First-principles data

| crystal | space group | theory | heat of formation [eV per atom] |
|---|---|---|---|
| Pb₂Ta₂O₇ | Cmmm, no. 65 | r2SCAN+rVV10 | -2.4 |
| NbMoAl6 | Cmmm | r2SCAN | -0.4 |
| V₂S₅ | P3̄m1, no. 164 | r2SCAN+rVV10 | -0.7 |
| Ca₃Cu₂ | R3̄, no. 148 | r2SCAN | -0.1 |
| MgVO2 | R-3m | r2SCAN+U+rVV10 | -2.6 |
| ZrCuSiAs-type LaZnAsO | P4/nmm | r2SCAN | -2.1 |
| BaMg3(PO4)2(SO4) | P-3 | r2SCAN+rVV10 | -2.7 |
| MgPdAl | Pnma | r2SCAN | -0.6 |
| Ta₂W₂C₃ | I4/mmm, no. 139 | r2SCAN | -0.3 |
| LaNiGa | Pnma, no. 62 | r2SCAN | -0.6 |
| RhGe₂ | Cmcm, no. 63 | r2SCAN | -0.1 |
| Ti₈Ga₅C₄ | P6̄m2, no. 187 | r2SCAN | -0.8 |
| Pd₆Ge₂Te | P6̄2m, no. 189 | r2SCAN+rVV10 | -0.4 |
| Mg₁₁InSe₈S₄ | P1, no. 1 | HSEsol | -1.3 |
| HgS₃ | C2, no. 5 | r2SCAN+rVV10 | -0.1 |
| GeSi₂C₃ | Cmc2₁, no. 36 | r2SCAN | -0.1 |
| In₈W₇Se₁₅S₇ | P3, no. 143 | r2SCAN | -0.7 |
| Ba₃Ti₂O₇ | I4/mmm, no. 139 | r2SCAN+U | -3.3 |
| In₅Ta₈N₁₀ | P4/n, no. 85 | r2SCAN | -0.8 |
| Al₃H₄F₅ | C2/c, no. 15 | r2SCAN | -2.1 |
| Sr₄Bi₂S₇ | R3̄m, no. 166 | HSE06+D3 | -1.7 |
| ordered Mg₀.₅Zn₀.₅O | Pmc2₁, no. 26 | HSEsol | -2.2 |
| Ta31Sb4Se5 | P4 | r2SCAN | -0.2 |
| Cs₂PbHf₂O₆ | R3, no. 146 | r2SCAN | -2.7 |